Calculated properties

Hf2Ta4SiGe3 in Amm2 by PET-MAD-S 1.6 (machine-learned potential) => Hill shear modulus 89.87 GPa, VRH-averaged elastic modulus E 227.0 GPa, maximum zone-centre vibrational frequency of the computational cell 371.9 cm^-1, enthalpy of mixing ΔH_mix from the P4/mbm end members HfTa2Si2 and HfTa2Ge2 -2.061 meV/atom, Voigt-Reuss-Hill Poisson ratio ν_VRH 0.263, speed of sound (longitudinal, polycrystalline) 4.627 km s⁻¹
RhAu2Zn3 in P4/mmm by PET-OMAD-S (machine-learned potential) => Hill shear modulus 36.25 GPa, VRH-averaged elastic modulus E 100.4 GPa, C11 173.9 GPa, C12 131.9 GPa, C13 134.9 GPa, C33 155.0 GPa
AgAu5Sn4Sb4 in P-1 by PET-MAD-S 1.6 (machine-learned potential) => Hill shear modulus 21.00 GPa, VRH-averaged elastic modulus E 57.21 GPa, maximum zone-centre vibrational frequency of the computational cell 157.4 cm^-1, Voigt-Reuss-Hill Poisson ratio ν_VRH 0.362, speed of sound (longitudinal, polycrystalline) 3.128 km s⁻¹, polycrystalline shear wave velocity 1.453 km s⁻¹
NbPd7 in I4/mmm by PET-MAD-S 1.6 (machine-learned potential) => Hill shear modulus 63.54 GPa, VRH-averaged elastic modulus E 169.8 GPa, C11 229.6 GPa, C12 143.2 GPa, C13 146.9 GPa, C33 226.0 GPa
V4Co2Ni3 in Fmm2 by PET-OMat-S (machine-learned potential) => Hill shear modulus 64.67 GPa, VRH-averaged elastic modulus E 175.7 GPa, maximum zone-centre vibrational frequency of the computational cell 309.5 cm^-1, enthalpy of mixing ΔH_mix from the I4/mmm end members V4Co5 and V4Ni5 6.225 meV/atom, Voigt-Reuss-Hill Poisson ratio ν_VRH 0.358, speed of sound (longitudinal, polycrystalline) 6.104 km s⁻¹
Ga5N2P3 in Imm2 by MACE-MPA-0 (machine-learned potential) => Hill shear modulus 42.45 GPa, VRH-averaged elastic modulus E 108.1 GPa, Voigt-Reuss-Hill Poisson ratio ν_VRH 0.274, calculated Vickers hardness (empirical relation) 6.410 GPa, speed of sound (longitudinal, polycrystalline) 5.419 km s⁻¹, polycrystalline shear wave velocity 3.026 km s⁻¹
Te2O3ClF in P1 by SevenNet-0+D3(BJ) (machine-learned potential) => Hill shear modulus 10.81 GPa, VRH-averaged elastic modulus E 28.21 GPa, maximum zone-centre vibrational frequency of the computational cell 671.9 cm^-1, Voigt-Reuss-Hill Poisson ratio ν_VRH 0.304, speed of sound (longitudinal, polycrystalline) 2.773 km s⁻¹, polycrystalline shear wave velocity 1.471 km s⁻¹
YLuBiSbO8 in C2 by SevenNet-0 (machine-learned potential) => Hill shear modulus 58.84 GPa, VRH-averaged elastic modulus E 153.4 GPa, maximum zone-centre vibrational frequency of the computational cell 636.2 cm^-1, enthalpy of mixing ΔH_mix from the C2 end members YLuBi2O8 and YLuSb2O8 13.71 meV/atom, Voigt-Reuss-Hill Poisson ratio ν_VRH 0.303, speed of sound (longitudinal, polycrystalline) 5.212 km s⁻¹
Ca2MgSe3 in Immm by PET-OMat-S+D3(BJ) (machine-learned potential) => Hill shear modulus 36.00 GPa, VRH-averaged elastic modulus E 89.07 GPa, Voigt-Reuss-Hill Poisson ratio ν_VRH 0.237, speed of sound (longitudinal, polycrystalline) 5.106 km s⁻¹, polycrystalline shear wave velocity 2.998 km s⁻¹, Debye temperature from elastic wave velocities 345.0 K
RuAgCu2 in P3m1 by PET-OMat-S (machine-learned potential) => Hill shear modulus 52.93 GPa, VRH-averaged elastic modulus E 142.6 GPa, C11 256.2 GPa, C12 143.8 GPa, C13 93.19 GPa, C33 234.6 GPa
ScPtNiGa in P6_3mc by MACE-MPA-0 (machine-learned potential) => Hill shear modulus 47.82 GPa, VRH-averaged elastic modulus E 127.4 GPa, C11 195.8 GPa, C12 108.8 GPa, C13 84.46 GPa, C33 191.1 GPa
AlB2P2Sb in P3m1 by PET-OMAD-S (machine-learned potential) => Hill shear modulus 61.40 GPa, VRH-averaged elastic modulus E 154.2 GPa, Voigt-Reuss-Hill Poisson ratio ν_VRH 0.256, speed of sound (longitudinal, polycrystalline) 6.930 km s⁻¹, polycrystalline shear wave velocity 3.970 km s⁻¹, Debye temperature from elastic wave velocities 515.8 K
Nb5In2 in C2/m by MACE-MPA-0 (machine-learned potential) => Hill shear modulus 46.18 GPa, VRH-averaged elastic modulus E 124.9 GPa, Voigt-Reuss-Hill Poisson ratio ν_VRH 0.352, speed of sound (longitudinal, polycrystalline) 4.853 km s⁻¹, polycrystalline shear wave velocity 2.316 km s⁻¹, Debye temperature from elastic wave velocities 290.0 K
Cu7GaAl4 in P-1 by PET-OMat-S (machine-learned potential) => Hill shear modulus 49.84 GPa, VRH-averaged elastic modulus E 130.7 GPa, Voigt-Reuss-Hill Poisson ratio ν_VRH 0.311, speed of sound (longitudinal, polycrystalline) 5.253 km s⁻¹, polycrystalline shear wave velocity 2.751 km s⁻¹, Debye temperature from elastic wave velocities 388.8 K
Sc3RhAl3Sn2 in P-62m by PBEsol => Hill shear modulus 61.65 GPa, VRH-averaged elastic modulus E 152.2 GPa, C11 159.5 GPa, C12 55.11 GPa, C13 64.47 GPa, C33 173.2 GPa
Co4Pd8Ni3Pt in R3m by EAM (force field) => Hill shear modulus 58.35 GPa, VRH-averaged elastic modulus E 158.0 GPa, C11 278.8 GPa, C12 142.0 GPa, C13 123.8 GPa, C33 288.1 GPa
Ga7AlP2Sb6 in R3m by PET-MAD-S 1.6 (machine-learned potential) => Hill shear modulus 33.06 GPa, VRH-averaged elastic modulus E 82.53 GPa, C11 101.3 GPa, C12 33.43 GPa, C13 26.26 GPa, C33 117.8 GPa
TiTa6W5 in Immm by EAM (force field) => Hill shear modulus 90.67 GPa, VRH-averaged elastic modulus E 238.6 GPa, Voigt-Reuss-Hill Poisson ratio ν_VRH 0.316, speed of sound (longitudinal, polycrystalline) 4.487 km s⁻¹, polycrystalline shear wave velocity 2.328 km s⁻¹, Debye temperature from elastic wave velocities 301.8 K
MgCd2Y4Ag in I4mm by PET-MAD-S 1.6 (machine-learned potential) => Hill shear modulus 27.82 GPa, VRH-averaged elastic modulus E 71.44 GPa, maximum zone-centre vibrational frequency of the computational cell 225.7 cm^-1, enthalpy of mixing ΔH_mix from the P4/mmm end members Mg3Y4Ag and Cd3Y4Ag 2.012 meV/atom, Voigt-Reuss-Hill Poisson ratio ν_VRH 0.284, speed of sound (longitudinal, polycrystalline) 4.009 km s⁻¹
Ag2RuBr6 in R-3 by BEEF-vdW => Hill shear modulus 5.97 GPa, VRH-averaged elastic modulus E 15.74 GPa, C11 35.46 GPa, C12 19.30 GPa, C13 5.68 GPa, C33 15.43 GPa
In5GeSe2S2 in C2/m by PET-OMat-S (machine-learned potential) => Hill shear modulus 21.12 GPa, VRH-averaged elastic modulus E 53.87 GPa, maximum zone-centre vibrational frequency of the computational cell 187.0 cm^-1, Voigt-Reuss-Hill Poisson ratio ν_VRH 0.275, speed of sound (longitudinal, polycrystalline) 3.387 km s⁻¹, polycrystalline shear wave velocity 1.887 km s⁻¹
Cu3Sc2InO6 in C2/m by MACE-MPA-0 (machine-learned potential) => Hill shear modulus 36.63 GPa, VRH-averaged elastic modulus E 100.2 GPa, maximum zone-centre vibrational frequency of the computational cell 633.8 cm^-1, enthalpy of mixing ΔH_mix from the R-3m end members CuInO2 and CuScO2 25.03 meV/atom, Voigt-Reuss-Hill Poisson ratio ν_VRH 0.367, speed of sound (longitudinal, polycrystalline) 5.911 km s⁻¹
V2Ru3Ge2 in R3m by PET-OMAD-S (machine-learned potential) => Hill shear modulus 89.57 GPa, VRH-averaged elastic modulus E 236.3 GPa, C11 354.9 GPa, C12 160.3 GPa, C13 146.4 GPa, C33 345.5 GPa
Cs2PoAt6 in Fm-3m by PBEsol => Hill shear modulus 5.64 GPa, VRH-averaged elastic modulus E 14.76 GPa, C11 17.84 GPa, C12 10.32 GPa, C44 7.40 GPa